Calculated properties

Formula & System & Theory & Remark & Mean Bader charge after the modification (lifted surface Ga bonded to 2 Cl of the added atoms) [e] \\
\hline
Cl adsorbed on clean GaAs(110), coverage 8.9 nm⁻² & in-plane supercell area: 1.35 nm2 & r2SCAN+rVV10 & a rebuilt layer, which a real surface needn't reach & 1.09 \\